Relaxed structures from a DFT study of B on Si's site at the C core of the basal 90° Shockley partial in SiC (P63mc)

They can include metastable forms and reference structures, such as a clean host or a free molecule. Learned potentials proposed many of the starting structures, and made any amorphous part.

The defect in the dipole's cell (BC448Si447, charge -1), relaxed in r2SCAN:
896
Lattice="19.5304 -20.1947 -1.4829 17.7455 20.1947 1.5496 0 0 12.3107" pbc="T T T"
C 7.016 -2.979 -0.086
Si 5.341 -2.254 -0.105
C 19.104 -17.969 -0.037
Si 20.903 -17.346 -0.037
C 20.984 -15.451 -0.012
C 15.689 -15.424 -0.016
Si 17.463 -14.8 -0.01
Si 22.778 -14.827 -0.005
C 17.499 -12.907 0.012
C 22.814 -12.921 0.022
Si 15.735 -12.273 0.013
Si 21.041 -12.285 0.02
Si 26.39 -12.316 0.045
C 10.429 -10.415 0.024
C 15.735 -10.395 0.033
C 21.051 -10.39 0.04
Si 13.961 -9.773 0.033
Si 19.27 -9.757 0.041
Si 24.618 -9.748 0.049
C 8.651 -7.949 0.005
Si 10.426 -7.345 0.036
C 31.813 -5.317 0.026
Si 6.941 -4.85 -0.034
Si 28.178 -4.575 0.036
C 12.137 -2.889 0.026
C 33.737 -2.811 -0.009
C 28.169 -2.601 0.001
Si 31.968 -2.149 -0.024
C 26.399 -10.397 0.052
C 13.939 -7.9 0.052
C 19.248 -7.862 0.061
C 24.615 -7.83 0.065
C 29.973 -7.825 0.051
Si 15.689 -7.246 0.058
Si 21.018 -7.229 0.067
Si 26.398 -7.177 0.066
C 10.421 -5.501 0.058
C 15.635 -5.367 0.081
C 20.964 -5.338 0.088
C 26.382 -5.256 0.081
Si 12.149 -4.774 0.061
Si 17.378 -4.722 0.089
Si 22.732 -4.692 0.096
C 17.254 -2.833 0.109
C 22.616 -2.799 0.126
Si 10.367 -2.406 0.133
Si 15.431 -2.221 0.098
Si 20.783 -2.187 0.12
Si 26.222 -2.075 0.132
C 20.573 -0.303 0.14
Si 18.763 0.321 0.13
C 15.253 -0.333 0.154
Si 13.416 0.238 0.171
Si 24.044 0.37 0.196
C 25.84 -0.219 0.301
C 9.904 -0.577 0.448
C 8.317 -0.56 1.098
C 29.621 -0.194 1.302
C 4.441 -2.876 1.446
Si 7.912 -2.393 1.432
Si 2.719 -2.214 1.449
C 2.934 -0.318 1.409
Si 4.765 0.291 1.362
Si 31.411 0.387 1.423
C 4.941 2.183 1.427
Si 6.784 2.764 1.435
Si 18.246 -17.332 1.504
C 23.658 -15.472 1.53
C 18.328 -15.441 1.525
Si 14.833 -14.774 1.527
Si 20.111 -14.811 1.53
C 14.856 -12.893 1.549
Si 7.771 -7.346 1.537
C 7.786 -5.492 1.519
C 30.999 -2.758 1.528
Si 34.671 -2.185 1.523
Si 29.208 -2.05 1.499
C 34.881 -0.291 1.486
Si 36.686 0.333 1.498
C 31.586 2.275 1.497
Si 33.36 2.883 1.51
Si 28.165 3.022 1.525
C 6.822 4.675 1.493
C 28.178 4.869 1.54
Si 29.948 5.453 1.538
Si 10.43 10.437 1.543
C 15.801 12.309 1.529
C 21.101 12.284 1.533
Si 17.586 12.931 1.526
Si 22.875 12.889 1.534
Si 12.242 12.974 1.528
C 17.646 14.824 1.504
C 22.912 14.764 1.51
Si 14.1 15.485 1.502
Si 19.439 15.452 1.499
C 19.557 17.349 1.468
Si 17.814 17.996 1.468
C 20.15 -12.912 1.554
C 25.488 -12.946 1.576
Si 13.091 -12.268 1.551
Si 18.382 -12.28 1.555
Si 23.713 -12.295 1.567
C 13.087 -10.404 1.568
C 18.386 -10.392 1.575
C 23.724 -10.389 1.583
Si 11.313 -9.801 1.565
Si 16.61 -9.759 1.575
Si 21.94 -9.753 1.583
Si 27.291 -9.748 1.594
C 11.302 -7.942 1.576
C 16.584 -7.871 1.595
C 21.926 -7.85 1.602
C 27.296 -7.818 1.601
Si 13.051 -7.284 1.588
Si 18.346 -7.238 1.602
Si 23.704 -7.209 1.607
Si 29.079 -7.171 1.589
C 13.014 -5.413 1.611
C 18.289 -5.353 1.624
C 23.663 -5.31 1.628
C 29.092 -5.235 1.576
Si 9.554 -4.912 1.595
Si 14.747 -4.743 1.626
Si 20.045 -4.712 1.631
Si 30.924 -4.66 1.562
Si 25.442 -4.645 1.631
Si 12.862 -2.266 1.632
Si 18.106 -2.202 1.649
C 10.511 2.081 1.648
C 21.248 2.229 1.647
C 26.43 2.39 1.638
Si 12.307 2.755 1.642
Si 17.696 2.833 1.641
Si 22.985 2.877 1.646
C 12.238 4.666 1.603
C 17.614 4.725 1.612
C 22.921 4.761 1.611
Si 8.63 5.282 1.559
Si 14.02 5.325 1.603
Si 19.377 5.363 1.608
Si 24.663 5.432 1.596
C 8.637 7.217 1.555
C 13.992 7.237 1.579
C 19.339 7.257 1.583
C 24.643 7.302 1.577
C 29.954 7.321 1.558
Si 12.204 7.86 1.569
Si 17.558 7.877 1.578
Si 22.869 7.895 1.579
Si 28.18 7.924 1.562
C 12.206 9.777 1.55
C 17.551 9.77 1.557
C 22.857 9.767 1.562
Si 15.776 10.406 1.55
Si 21.09 10.397 1.556
Si 26.4 10.385 1.566
C 9.582 -3.084 1.652
C 14.649 -2.856 1.662
C 19.924 -2.82 1.654
C 25.348 -2.745 1.669
Si 23.481 -2.156 1.669
C 17.916 -0.316 1.67
C 23.217 -0.278 1.721
Si 16.098 0.303 1.679
Si 21.414 0.338 1.683
C 15.936 2.2 1.651
C 12.578 -0.38 1.762
Si 10.713 0.178 1.885
Si 26.622 0.545 1.883
Si 7.501 0.202 2.743
Si 28.832 0.549 2.805
C 5.624 -0.361 2.873
C 19.104 -17.969 3.041
Si 20.903 -17.345 3.04
Si 6.943 -4.851 3.043
C 7.024 -2.979 2.988
Si 5.345 -2.255 2.971
C 32.238 -0.262 2.976
Si 2.077 0.32 2.956
Si 34.037 0.35 3.02
C 7.688 2.103 2.966
C 2.242 2.213 2.98
C 34.206 2.24 3.046
C 29.008 2.395 3.042
Si 4.059 2.825 2.974
Si 30.767 2.945 3.044
Si 5.933 5.33 3.033
C 14.977 14.841 3.044
C 20.292 14.807 3.044
Si 22.075 15.423 3.04
Si 16.781 15.465 3.039
C 16.897 17.363 3.013
C 20.984 -15.451 3.065
C 15.689 -15.424 3.062
Si 17.462 -14.8 3.068
Si 22.778 -14.827 3.072
C 17.498 -12.907 3.09
C 22.814 -12.921 3.099
Si 15.735 -12.272 3.091
Si 21.041 -12.285 3.098
Si 26.39 -12.316 3.123
C 10.429 -10.414 3.101
C 15.734 -10.394 3.11
C 21.05 -10.39 3.117
C 26.399 -10.397 3.129
Si 13.96 -9.772 3.11
Si 19.269 -9.757 3.118
Si 24.618 -9.748 3.127
C 8.649 -7.95 3.083
C 13.937 -7.895 3.128
C 19.247 -7.862 3.138
C 24.614 -7.83 3.143
C 29.973 -7.825 3.129
Si 10.422 -7.352 3.114
Si 15.692 -7.252 3.137
Si 21.018 -7.229 3.144
Si 26.398 -7.177 3.144
C 10.414 -5.506 3.139
C 31.813 -5.317 3.104
Si 28.178 -4.575 3.114
C 33.737 -2.811 3.068
C 28.168 -2.601 3.078
Si 31.968 -2.149 3.053
Si 9.55 2.686 3.138
C 9.529 4.624 3.118
C 14.935 4.708 3.149
C 25.545 4.832 3.136
C 30.812 4.817 3.071
Si 11.323 5.29 3.132
Si 16.708 5.35 3.145
Si 22.029 5.381 3.145
Si 27.3 5.468 3.09
C 11.311 7.217 3.11
C 16.671 7.251 3.121
C 21.996 7.268 3.122
C 27.295 7.327 3.1
Si 9.532 7.862 3.094
Si 14.884 7.869 3.114
Si 20.219 7.883 3.119
Si 25.52 7.915 3.112
C 9.537 9.788 3.083
C 14.882 9.771 3.093
C 20.208 9.767 3.098
C 25.512 9.774 3.105
Si 13.105 10.415 3.087
Si 18.439 10.403 3.092
Si 23.74 10.388 3.098
C 13.127 12.328 3.069
C 18.459 12.299 3.069
C 23.742 12.26 3.078
Si 14.921 12.944 3.065
Si 20.237 12.918 3.067
C 15.64 -5.372 3.163
C 20.964 -5.338 3.166
C 26.382 -5.255 3.159
Si 12.141 -4.812 3.156
Si 17.385 -4.725 3.168
Si 22.732 -4.692 3.173
C 12.09 -2.93 3.195
C 17.272 -2.834 3.194
C 22.615 -2.799 3.203
Si 10.33 -2.408 3.228
Si 15.472 -2.219 3.199
Si 20.783 -2.187 3.196
Si 26.222 -2.075 3.21
C 15.253 -0.334 3.232
C 20.573 -0.304 3.217
Si 18.763 0.32 3.207
C 13.245 2.167 3.199
C 18.604 2.214 3.184
C 23.866 2.26 3.191
Si 15.017 2.812 3.183
Si 20.353 2.849 3.181
Si 25.568 2.971 3.175
C 20.275 4.737 3.151
Si 13.425 0.27 3.272
Si 24.044 0.37 3.274
C 25.84 -0.219 3.379
C 9.9 -0.574 3.528
C 8.313 -0.559 4.178
C 29.621 -0.194 4.38
Si 4.765 0.29 4.44
C 4.445 -2.875 4.523
Si 7.901 -2.392 4.519
Si 2.72 -2.214 4.526
C 2.934 -0.318 4.487
Si 31.411 0.387 4.501
C 4.94 2.183 4.505
Si 6.783 2.764 4.514
C 19.558 17.349 4.545
Si 17.815 17.996 4.546
C 18.009 19.892 4.519
Si 18.246 -17.332 4.582
C 23.658 -15.472 4.607
C 18.328 -15.44 4.603
Si 14.833 -14.774 4.604
Si 20.111 -14.811 4.608
C 14.857 -12.892 4.626
C 20.15 -12.912 4.632
Si 13.091 -12.267 4.628
Si 18.382 -12.28 4.633
Si 23.713 -12.295 4.644
C 13.088 -10.403 4.645
Si 11.313 -9.802 4.644
Si 7.77 -7.347 4.615
C 7.784 -5.493 4.598
Si 30.924 -4.66 4.64
C 30.999 -2.758 4.606
Si 34.671 -2.185 4.601
Si 29.208 -2.05 4.577
C 34.881 -0.291 4.564
Si 36.686 0.333 4.575
C 31.586 2.276 4.574
Si 33.36 2.883 4.587
Si 28.166 3.022 4.603
C 6.822 4.675 4.571
C 28.178 4.869 4.618
Si 8.63 5.283 4.638
Si 29.948 5.453 4.616
C 8.636 7.218 4.633
C 29.954 7.321 4.636
Si 12.204 7.86 4.647
Si 28.18 7.925 4.64
C 12.206 9.777 4.628
C 17.551 9.77 4.635
C 22.857 9.767 4.64
Si 10.43 10.437 4.621
Si 15.776 10.406 4.628
Si 21.09 10.397 4.633
Si 26.398 10.383 4.643
C 15.801 12.309 4.607
C 21.102 12.284 4.611
Si 17.586 12.931 4.604
Si 22.875 12.889 4.612
Si 12.242 12.974 4.605
C 17.646 14.824 4.582
C 22.913 14.765 4.587
Si 14.1 15.485 4.579
Si 19.439 15.452 4.577
C 25.488 -12.946 4.654
C 18.386 -10.392 4.653
C 23.724 -10.389 4.661
Si 16.61 -9.76 4.654
Si 21.94 -9.753 4.661
Si 27.291 -9.748 4.672
C 11.301 -7.943 4.655
C 16.584 -7.873 4.674
C 21.926 -7.849 4.68
C 27.296 -7.818 4.679
Si 13.052 -7.29 4.671
Si 18.347 -7.239 4.681
Si 23.704 -7.209 4.685
Si 29.079 -7.171 4.667
C 13.016 -5.419 4.698
C 18.291 -5.353 4.704
C 23.662 -5.309 4.706
C 29.092 -5.235 4.654
Si 9.549 -4.914 4.68
Si 14.749 -4.748 4.708
Si 20.047 -4.712 4.71
Si 25.442 -4.645 4.709
C 9.567 -3.085 4.744
C 14.65 -2.858 4.741
C 19.929 -2.82 4.734
C 25.348 -2.745 4.746
Si 18.116 -2.202 4.735
Si 23.48 -2.157 4.747
C 17.917 -0.316 4.749
C 10.511 2.083 4.726
C 15.937 2.201 4.729
C 21.248 2.229 4.725
C 26.43 2.39 4.716
Si 12.306 2.762 4.726
Si 17.698 2.834 4.719
Si 22.984 2.876 4.724
C 12.238 4.669 4.682
C 17.614 4.725 4.69
C 22.921 4.761 4.688
Si 14.02 5.327 4.682
Si 19.378 5.363 4.685
Si 24.663 5.432 4.674
C 13.992 7.238 4.657
C 19.339 7.257 4.661
C 24.643 7.302 4.655
Si 17.558 7.878 4.656
Si 22.869 7.895 4.657
Si 12.866 -2.263 4.76
C 12.577 -0.379 4.843
C 23.216 -0.278 4.799
Si 16.1 0.306 4.762
Si 21.413 0.337 4.761
Si 10.708 0.181 4.97
Si 26.622 0.545 4.961
Si 7.499 0.203 5.824
Si 28.832 0.549 5.883
C 5.623 -0.36 5.951
Si 2.077 0.32 6.034
C 7.687 2.103 6.044
C 19.104 -17.969 6.118
Si 20.903 -17.345 6.118
C 20.984 -15.451 6.143
C 15.689 -15.424 6.139
Si 17.462 -14.8 6.145
Si 6.943 -4.85 6.124
C 7.022 -2.978 6.074
C 33.737 -2.811 6.146
Si 5.343 -2.255 6.052
Si 31.968 -2.149 6.131
C 32.238 -0.262 6.054
Si 34.037 0.35 6.098
C 2.242 2.213 6.057
C 34.206 2.24 6.124
C 29.008 2.395 6.119
Si 4.059 2.825 6.052
Si 30.767 2.945 6.121
C 30.812 4.817 6.149
Si 5.933 5.33 6.111
C 13.127 12.328 6.147
C 18.459 12.299 6.147
Si 14.921 12.944 6.142
Si 20.237 12.919 6.145
C 14.977 14.841 6.122
C 20.293 14.808 6.121
Si 22.077 15.423 6.118
Si 16.781 15.465 6.117
C 16.897 17.363 6.09
Si 22.778 -14.827 6.15
C 17.498 -12.907 6.168
C 22.814 -12.921 6.177
Si 15.735 -12.272 6.169
Si 21.041 -12.285 6.175
Si 26.39 -12.316 6.201
C 10.429 -10.414 6.18
C 15.734 -10.394 6.189
C 21.05 -10.39 6.195
C 26.399 -10.397 6.207
Si 13.96 -9.772 6.189
Si 19.269 -9.757 6.196
Si 24.618 -9.748 6.205
C 8.649 -7.95 6.161
C 13.937 -7.895 6.209
C 19.247 -7.862 6.217
C 24.614 -7.83 6.22
C 29.973 -7.825 6.207
Si 10.422 -7.351 6.194
Si 15.692 -7.252 6.218
Si 21.018 -7.229 6.222
Si 26.398 -7.177 6.222
C 10.414 -5.506 6.219
C 15.64 -5.372 6.243
C 20.964 -5.338 6.245
C 26.382 -5.255 6.236
C 31.813 -5.317 6.182
Si 12.141 -4.812 6.248
Si 17.385 -4.725 6.249
Si 28.178 -4.575 6.191
C 28.168 -2.601 6.156
Si 9.55 2.686 6.219
C 9.529 4.624 6.196
C 14.935 4.707 6.227
C 20.275 4.737 6.229
C 25.545 4.832 6.214
Si 11.323 5.29 6.212
Si 16.708 5.35 6.223
Si 22.029 5.381 6.223
Si 27.3 5.468 6.168
C 11.311 7.218 6.189
C 16.671 7.25 6.198
C 21.996 7.268 6.2
C 27.295 7.328 6.177
Si 9.531 7.862 6.173
Si 14.884 7.869 6.193
Si 20.219 7.883 6.197
Si 25.52 7.915 6.19
C 9.537 9.788 6.161
C 14.882 9.771 6.171
C 20.208 9.767 6.176
C 25.512 9.774 6.183
Si 13.105 10.415 6.164
Si 18.439 10.403 6.17
Si 23.739 10.388 6.176
C 23.741 12.26 6.156
Si 22.732 -4.692 6.252
C 12.09 -2.931 6.304
C 17.272 -2.834 6.273
C 22.615 -2.799 6.282
Si 10.33 -2.407 6.319
Si 15.471 -2.219 6.287
Si 20.783 -2.187 6.278
Si 26.222 -2.075 6.288
C 15.253 -0.334 6.31
C 20.573 -0.304 6.296
Si 18.763 0.32 6.288
C 13.245 2.166 6.278
C 18.604 2.214 6.262
C 23.866 2.26 6.269
Si 15.017 2.812 6.263
Si 20.353 2.849 6.259
Si 25.568 2.971 6.253
Si 13.423 0.269 6.362
Si 24.044 0.37 6.352
C 25.84 -0.219 6.456
C 9.899 -0.573 6.609
C 8.313 -0.559 7.256
C 29.621 -0.194 7.457
Si 4.764 0.291 7.518
C 4.44 -2.876 7.601
Si 7.909 -2.393 7.604
Si 2.718 -2.214 7.604
C 2.933 -0.318 7.564
C 34.881 -0.291 7.642
Si 31.411 0.387 7.579
C 4.94 2.183 7.583
Si 6.783 2.764 7.593
C 6.821 4.675 7.649
C 19.558 17.349 7.622
Si 17.814 17.995 7.623
C 18.008 19.892 7.596
Si 18.246 -17.332 7.66
C 23.658 -15.472 7.685
C 18.328 -15.441 7.681
Si 14.833 -14.774 7.682
Si 20.111 -14.811 7.686
C 14.856 -12.893 7.704
C 20.15 -12.912 7.709
C 25.488 -12.946 7.732
Si 13.091 -12.268 7.706
Si 18.382 -12.28 7.711
Si 23.713 -12.295 7.722
C 13.087 -10.404 7.723
C 18.386 -10.392 7.731
C 23.724 -10.389 7.739
Si 11.313 -9.801 7.722
Si 16.61 -9.759 7.733
Si 21.94 -9.753 7.739
Si 27.291 -9.748 7.75
C 11.302 -7.942 7.733
Si 7.772 -7.345 7.694
Si 29.079 -7.171 7.745
C 7.786 -5.491 7.677
C 29.092 -5.235 7.732
Si 30.924 -4.66 7.718
C 30.999 -2.758 7.684
Si 34.672 -2.185 7.678
Si 29.208 -2.05 7.654
Si 36.686 0.333 7.653
C 31.586 2.275 7.652
Si 33.36 2.883 7.665
Si 28.166 3.022 7.68
C 28.179 4.869 7.696
Si 8.63 5.282 7.717
Si 29.948 5.453 7.693
C 8.636 7.218 7.711
C 13.992 7.237 7.734
C 19.339 7.257 7.739
C 24.643 7.302 7.733
C 29.954 7.321 7.714
Si 12.204 7.861 7.725
Si 17.558 7.877 7.734
Si 22.869 7.895 7.735
Si 28.18 7.925 7.718
C 12.206 9.777 7.706
C 17.551 9.77 7.712
C 22.857 9.767 7.718
Si 10.43 10.437 7.699
Si 15.776 10.406 7.706
Si 21.09 10.397 7.711
Si 26.398 10.383 7.721
C 15.801 12.309 7.685
C 21.102 12.284 7.689
Si 17.586 12.931 7.682
Si 22.875 12.889 7.69
Si 12.242 12.974 7.683
C 17.646 14.824 7.66
C 22.913 14.765 7.666
Si 14.1 15.485 7.657
Si 19.439 15.452 7.654
C 16.584 -7.871 7.754
C 21.926 -7.85 7.758
C 27.296 -7.818 7.757
Si 13.051 -7.284 7.754
Si 18.346 -7.238 7.76
Si 23.704 -7.209 7.763
C 13.014 -5.414 7.785
C 18.289 -5.353 7.784
C 23.663 -5.31 7.783
Si 9.553 -4.91 7.764
Si 14.747 -4.743 7.79
Si 20.045 -4.712 7.789
Si 25.442 -4.645 7.787
C 9.578 -3.082 7.837
C 14.649 -2.856 7.82
C 19.924 -2.82 7.815
C 25.349 -2.745 7.824
Si 18.106 -2.203 7.821
Si 23.481 -2.156 7.825
C 17.916 -0.317 7.828
Si 16.097 0.302 7.845
Si 21.414 0.338 7.839
C 10.511 2.08 7.804
C 15.936 2.199 7.807
C 21.248 2.229 7.802
C 26.43 2.39 7.794
Si 12.307 2.755 7.809
Si 17.696 2.833 7.797
Si 22.985 2.877 7.801
C 12.238 4.666 7.761
C 17.614 4.724 7.767
C 22.921 4.761 7.766
Si 14.02 5.325 7.76
Si 19.377 5.363 7.763
Si 24.663 5.432 7.752
Si 12.862 -2.266 7.889
C 12.576 -0.38 7.924
C 23.217 -0.278 7.877
Si 26.622 0.545 8.038
Si 10.71 0.175 8.055
Si 7.5 0.204 8.902
C 5.622 -0.36 9.029
Si 28.832 0.549 8.961
C 7.015 -2.98 9.148
Si 5.34 -2.254 9.128
C 32.238 -0.262 9.131
Si 2.076 0.321 9.112
C 7.688 2.104 9.122
C 2.242 2.213 9.135
Si 4.059 2.825 9.13
C 19.104 -17.969 9.196
Si 20.903 -17.346 9.196
C 20.984 -15.451 9.221
C 15.689 -15.424 9.217
Si 17.463 -14.8 9.223
Si 22.777 -14.827 9.228
C 17.499 -12.907 9.245
Si 15.735 -12.273 9.247
C 8.651 -7.949 9.238
Si 6.94 -4.851 9.201
C 33.737 -2.811 9.224
C 28.169 -2.601 9.234
Si 31.968 -2.149 9.209
Si 34.037 0.35 9.175
C 34.206 2.24 9.201
C 29.008 2.395 9.197
Si 30.767 2.945 9.199
C 30.812 4.817 9.226
Si 5.932 5.33 9.189
Si 27.3 5.468 9.246
C 9.537 9.788 9.238
C 14.882 9.771 9.248
Si 13.105 10.415 9.242
Si 18.439 10.402 9.247
C 13.127 12.328 9.225
C 18.459 12.299 9.225
C 23.742 12.261 9.234
Si 14.921 12.944 9.22
Si 20.237 12.918 9.223
C 14.977 14.841 9.199
C 20.292 14.807 9.199
Si 22.075 15.423 9.195
Si 16.781 15.465 9.194
C 16.897 17.363 9.168
C 22.814 -12.921 9.255
Si 21.041 -12.285 9.253
Si 26.39 -12.316 9.278
C 10.429 -10.415 9.257
C 15.735 -10.395 9.266
C 21.051 -10.39 9.273
C 26.399 -10.397 9.285
Si 13.961 -9.774 9.266
Si 19.27 -9.757 9.274
Si 24.618 -9.748 9.282
C 13.939 -7.9 9.285
C 19.248 -7.862 9.294
C 24.615 -7.83 9.298
C 29.973 -7.825 9.284
Si 10.426 -7.345 9.273
Si 15.689 -7.246 9.297
Si 21.018 -7.229 9.3
Si 26.398 -7.177 9.299
C 10.42 -5.5 9.299
C 15.635 -5.367 9.325
C 20.964 -5.338 9.322
C 26.382 -5.255 9.314
C 31.813 -5.317 9.259
Si 12.148 -4.775 9.344
Si 17.378 -4.722 9.329
Si 22.732 -4.692 9.329
Si 28.178 -4.575 9.269
C 18.604 2.214 9.339
C 23.866 2.26 9.346
Si 9.553 2.681 9.298
Si 15.011 2.803 9.341
Si 20.353 2.85 9.336
Si 25.568 2.971 9.331
C 9.53 4.622 9.274
C 14.934 4.703 9.305
C 20.275 4.737 9.307
C 25.545 4.832 9.291
Si 11.322 5.29 9.289
Si 16.706 5.347 9.301
Si 22.029 5.381 9.301
C 11.311 7.218 9.266
C 16.67 7.249 9.276
C 21.996 7.268 9.277
C 27.295 7.327 9.255
Si 9.531 7.862 9.25
Si 14.884 7.869 9.27
Si 20.219 7.883 9.274
Si 25.52 7.915 9.268
C 20.208 9.767 9.253
C 25.512 9.774 9.261
Si 23.74 10.388 9.254
C 17.254 -2.833 9.358
C 22.616 -2.799 9.359
Si 10.369 -2.404 9.419
Si 15.431 -2.222 9.39
Si 20.784 -2.187 9.355
Si 26.222 -2.075 9.365
C 15.252 -0.334 9.387
C 20.573 -0.303 9.373
Si 18.763 0.32 9.365
Si 24.044 0.37 9.429
C 13.243 2.151 9.36
C 12.137 -2.892 9.472
C 25.84 -0.219 9.534
Si 13.414 0.233 9.463
C 9.896 -0.574 9.691
C 8.315 -0.559 10.331
C 29.621 -0.194 10.535
C 2.933 -0.318 10.642
Si 4.765 0.291 10.596
Si 18.246 -17.332 10.737
C 4.44 -2.876 10.679
Si 7.901 -2.391 10.672
Si 2.718 -2.214 10.682
Si 29.208 -2.05 10.732
C 34.881 -0.291 10.719
Si 36.686 0.333 10.731
Si 31.411 0.387 10.656
C 4.94 2.183 10.661
C 31.586 2.276 10.73
Si 6.783 2.764 10.67
Si 33.36 2.883 10.743
C 6.821 4.675 10.726
C 17.646 14.824 10.737
C 22.911 14.764 10.743
Si 14.1 15.485 10.735
Si 19.438 15.452 10.732
C 19.557 17.349 10.7
Si 17.814 17.995 10.701
C 18.008 19.892 10.674
C 23.658 -15.472 10.763
C 18.328 -15.441 10.758
Si 14.833 -14.775 10.76
Si 20.111 -14.811 10.763
C 14.857 -12.893 10.782
C 20.15 -12.912 10.787
C 25.488 -12.946 10.81
Si 13.091 -12.268 10.784
Si 18.382 -12.28 10.788
Si 23.713 -12.295 10.8
C 13.088 -10.405 10.801
C 18.386 -10.393 10.808
C 23.724 -10.389 10.816
Si 11.313 -9.802 10.799
Si 16.61 -9.759 10.809
Si 21.941 -9.754 10.816
Si 27.291 -9.748 10.827
C 11.302 -7.945 10.81
C 16.585 -7.872 10.83
C 21.926 -7.85 10.835
C 27.296 -7.818 10.834
Si 7.771 -7.346 10.771
Si 13.053 -7.29 10.826
Si 18.346 -7.238 10.836
Si 23.704 -7.209 10.84
Si 29.079 -7.171 10.822
C 7.782 -5.494 10.753
C 29.092 -5.235 10.809
Si 9.548 -4.911 10.835
Si 30.924 -4.66 10.795
C 30.999 -2.758 10.761
Si 34.671 -2.185 10.756
Si 28.166 3.022 10.758
C 12.238 4.668 10.837
C 17.614 4.724 10.845
C 22.921 4.761 10.844
C 28.178 4.869 10.773
Si 8.63 5.282 10.794
Si 14.019 5.325 10.837
Si 19.377 5.363 10.841
Si 24.663 5.432 10.829
Si 29.948 5.453 10.771
C 8.636 7.218 10.788
C 13.992 7.237 10.812
C 19.339 7.257 10.817
C 24.643 7.302 10.811
C 29.954 7.321 10.791
Si 12.204 7.86 10.803
Si 17.557 7.876 10.812
Si 22.869 7.895 10.812
Si 28.18 7.924 10.795
C 12.206 9.777 10.783
C 17.55 9.77 10.79
C 22.857 9.767 10.795
Si 10.43 10.437 10.776
Si 15.776 10.406 10.784
Si 21.09 10.397 10.789
Si 26.4 10.385 10.799
C 15.801 12.309 10.762
C 21.101 12.284 10.766
Si 17.586 12.931 10.76
Si 22.875 12.888 10.768
Si 12.242 12.974 10.761
C 13.018 -5.435 10.853
C 18.289 -5.354 10.859
C 23.663 -5.31 10.861
Si 14.721 -4.709 10.865
Si 20.045 -4.712 10.865
Si 25.442 -4.645 10.864
C 9.556 -3.086 10.901
C 14.531 -2.823 10.899
C 19.926 -2.82 10.89
C 25.349 -2.745 10.902
B 12.858 -2.279 10.921
Si 18.108 -2.202 10.89
Si 23.481 -2.156 10.902
C 17.917 -0.316 10.904
Si 16.097 0.302 10.917
Si 21.414 0.338 10.916
C 10.519 2.073 10.881
C 15.938 2.198 10.884
C 21.248 2.23 10.88
C 26.43 2.39 10.871
Si 12.306 2.757 10.879
Si 17.696 2.833 10.874
Si 22.985 2.877 10.879
C 12.593 -0.488 10.998
C 23.217 -0.278 10.954
Si 10.75 0.152 11.123
Si 26.622 0.545 11.116
Si 7.505 0.202 11.975
Si 28.832 0.549 12.038
C 5.624 -0.361 12.106
C 32.238 -0.262 12.209
Si 2.077 0.32 12.19
C 7.689 2.103 12.199
C 2.242 2.213 12.213
Si 4.059 2.825 12.208
C 16.897 17.363 12.246
Si 34.037 0.35 12.253
C 34.206 2.24 12.279
C 29.008 2.395 12.275
Si 30.767 2.945 12.277
C 30.812 4.817 12.304
Si 5.933 5.33 12.266
Si 27.3 5.468 12.323
C 11.311 7.218 12.343
C 27.295 7.327 12.333
Si 9.532 7.862 12.327
Si 14.884 7.869 12.347
Si 25.52 7.915 12.345
C 9.537 9.788 12.316
C 14.882 9.771 12.326
C 20.208 9.767 12.331
C 25.512 9.775 12.339
Si 13.105 10.415 12.32
Si 18.439 10.402 12.325
Si 23.74 10.388 12.331
C 13.127 12.328 12.302
C 18.459 12.299 12.302
C 23.741 12.26 12.312
Si 14.921 12.944 12.298
Si 20.237 12.918 12.301
C 14.977 14.841 12.277
C 20.292 14.807 12.276
Si 22.075 15.423 12.273
Si 16.781 15.465 12.272
C 13.242 2.152 12.425
C 18.604 2.215 12.417
C 23.866 2.26 12.424
Si 9.554 2.679 12.368
Si 15.012 2.804 12.415
Si 20.353 2.85 12.414
Si 25.568 2.971 12.408
C 9.53 4.621 12.35
C 14.934 4.703 12.382
C 20.275 4.737 12.384
C 25.545 4.832 12.369
Si 11.322 5.29 12.365
Si 16.706 5.347 12.378
Si 22.029 5.381 12.379
C 16.67 7.249 12.354
C 21.996 7.268 12.355
Si 20.219 7.883 12.352
C 18.008 19.892 13.752
